Br-substituted a-InGaZnO₄ (initially bare, 1.7 O nm⁻² replaced, 2 Br for each), reaction O(surface) + Br2(g) → 2 Br(surface) + 1/2 O2(g), lateral cell area of 1.16 nm²; r2SCAN+rVV10 (remark: not checked against measurements; one patch of a glass that a learned potential made); mean reaction energy (from zero up to this coverage) -1.76 eV
non-crystalline SiO₂ with 4.1 surface OH groups per square nanometer, reaction BuSH → SBu* + H* (by S-H scission, opening one of the surface's Si-O bonds; BuSH = butanethiol), cell footprint 1.45 nm², gas pressure set to 10 Pa; transition-state theory on HSE06-D3(BJ)//r2SCAN+rVV10 (remark: r2SCAN+rVV10 missed its lab check on sticking probabilities; a lower path may exist; one patch of a glass that a learned potential made; the product can fall back, so it assumes a further step that takes 1 s; the slab has a lower form; with estimated vibrations); log10 of the net rate per site in s⁻¹, ignoring competing reactions (150 °C) -10.8; log10 of the net rate per site in s⁻¹, ignoring competing reactions (250 °C) -11.5; log10 of the net rate per site in s⁻¹, ignoring competing reactions (350 °C) -12.0; log10 of the net rate per site in s⁻¹, ignoring competing reactions (450 °C) -12.3
a free-standing (001) film of 4 cation layers cut from brookite (Pbca) TiO2, indexed on a 9.2 × 5.4 × 5.1 Å cell, bare; r2SCAN+rVV10 (remark: not checked against measurements; these methods wrongly put other TiO2 phases below rutile); energy relative to the bulk rutile (P42/mnm) phase 527.4 meV per cation; energy of the crystal that it was cut from relative to the bulk rutile (P42/mnm) phase -15.8 meV per cation
amorphous Ga-Zn mixed oxide with a molar Ga-to-Zn ratio of 1:5, Zn atom (neighbours O at 1.93, 1.93 and 1.94 Å; nearest metal Zn at 2.88 Å; 1.83 Å from the defect) at an O vacancy (charge +1; the missing O was bonded to 4 Zn; nearest metals Zn at 1.8 Å, Zn at 2.1 Å, Zn at 2.3 Å, Zn at 2.5 Å and Zn at 3.4 Å); HSE06 on r2SCAN geometries (remark: a learned potential made the glass; this form is never the stable one in HSE06); net s spin on the atom (in its PAW sphere) 0.022 electrons; net p spin on the atom (in its PAW sphere) 0.028 electrons; net d spin on the atom (in its PAW sphere) 0.013 electrons
the transition state of the gas-phase reaction MoOCl4 + Si(OCH3)(OSiH3)3 → MoO(CH3O)Cl3 + SiCl(OSiH3)3, singlet path; second reactant: a molecular model of a methoxy group; surface modeled: silica; ωB97X-D3(BJ); Si-Cl distance (forming bond) 2.30 Å; Si-Cl Mayer bond order (forming bond) 0.63
Hf₆CoBi₂ intermetallic (space group P6̄2m), DFT-r2SCAN optimised crystal structure; LAK; product ρλ of resistivity and mean free path (constant mean free path, along a) 73.3 ×10⁻¹⁶ Ω m²; product ρλ of resistivity and mean free path (constant mean free path, along c) 7.43 ×10⁻¹⁶ Ω m²; product ρλ of resistivity and mean free path (constant mean free path, from the conductivity's mean over directions) 18.5 ×10⁻¹⁶ Ω m²
reaction Mo((CH3)3CNH)((CH3)3CN)(NH2)* → Mo((CH3)3CNH)((CH3)3CN)(NH)* + H* on Mo/N-terminated β-Mo2N(001); harmonic transition-state theory on optB88-vdW//rev-vdW-DF2 (remark: the same calculation in rev-vdW-DF2 missed its lab check on barriers); log10 of the backward rate constant in s⁻¹ (300 °C, per site at unit coverages) 2.2
monoclinic (P21/c) Hf0.5Zr0.5O2, clamped to the polar phase's (111) plane at 0% biaxial strain, in its own lowest orientation, one quasi-random Hf16Zr16O64 cell; r2SCAN+rVV10 (remark: the monoclinic phase is strongly distorted); density 7.850 g/cm³; effective polar phonon frequency 286 cm-1
amorphous In-Ga mixed oxide with a molar In-to-Ga ratio of 3:1, In atom (neighbours O at 2.08, 2.16, 2.22, 2.24 and 2.31 Å; H at 1.96 Å; nearest metal In at 3.04 Å; 1.96 Å from the defect) at an O vacancy holding one H (charge +1; as H on metal; the missing O was bonded to 3 In and 1 Ga; nearest metals In at 2.0 Å, In at 2.2 Å, In at 2.3 Å, Ga at 2.9 Å and In at 3.7 Å); HSE06 on r2SCAN geometries (remark: such values missed their lab check, which had only other elements; a learned potential made the glass); quadrupole coupling C_Q of ¹¹⁵In -214 MHz; field-gradient asymmetry η 0.30
gas-phase electron-impact dissociative ionization Ni(PF₃) + e⁻ → PF₃⁺ + Ni + 2e⁻; B2GP-PLYP-D3(BJ)//ωB97X-D3(BJ) (remark: not checked against measurements; the double hybrid and the other functionals disagree); thermochemical threshold energy at 0 K 13.70 eV
neutral Al atom interacting with a neutral P atom in vacuum, ΔE = E_pair − ΣE_atom, lowest electronic state identified; scalar-relativistic CCSD(T) (remark: not checked against measurements); interaction energy (0.9 Å apart) 75.86 eV; interaction energy (1 Å apart) 51.53 eV; interaction energy (1.1 Å apart) 35.48 eV; interaction energy (1.2 Å apart) 24.20 eV; interaction energy (1.3 Å apart) 15.97 eV; interaction energy (1.4 Å apart) 9.945 eV
amorphous In-Ga-Zn oxide (In:Ga:Zn = 5:1:6), 10 non-hydroxyl O atoms (those within 4 Å of the defect) at interstitial H (charge -1; as a hydroxyl; nearest metals Zn at 2.5 Å, In at 2.6 Å, In at 2.6 Å, Ga at 2.7 Å and Zn at 2.9 Å); r2SCAN (remark: not checked against measurements; a learned potential made the glass; it may ionize in a larger cell; metals trap two of the electrons, and in HSE06 such forms are almost never as stable as charge +1; without the cell's charged background, about 0.2 eV higher per unit of positive charge); mean initial-state O 1s binding-energy shift (relative to the same atoms without the defect) -0.07 eV
amorphous In-Ga-Zn oxide (In:Ga:Zn = 1:3:6), O atom (bonded to 3 Zn at 1.83 to 1.89 Å), defect-free, quenched sample 3; LAK on r2SCAN geometries (remark: such values missed their lab check; a learned potential made the glass); quadrupole coupling C_Q of ¹⁷O 4.57 MHz
1T-hafnium(IV) sulfide, Ru_{Hf} center; DD-RSH-CAM; distance from the Ru atom to its nearest neighbour, S (charge +1) 2.37 Å; displacement of the Ru atom from the lattice site (charge +1) 0.06 Å; distance from the Ru atom to its nearest neighbour, S (charge 0) 2.38 Å; displacement of the Ru atom from the lattice site (charge 0) 0.02 Å; distance from the Ru atom to its nearest neighbour, S (charge -1) 2.44 Å; displacement of the Ru atom from the lattice site (charge -1) 0.00 Å
the gas-phase dissociative ionization e⁻ + WF → W⁺ + F + 2 e⁻; CCSD(T)//ωB97X-D3(BJ) (remark: not checked against measurements; includes a large, rough spin-orbit shift); thermochemical threshold energy at 0 K 12.98 eV
amorphous indium gallium zinc oxide with an atomic ratio of In:Ga:Zn = 2:1:3, O atom (bonded to 1 In and 3 Zn at 1.97 to 2.14 Å), non-defective cell, melt-quench realization 1; r2SCAN with semicore states (remark: such values missed their lab check; a learned potential made the glass); quadrupole coupling C_Q of ¹⁷O -2.49 MHz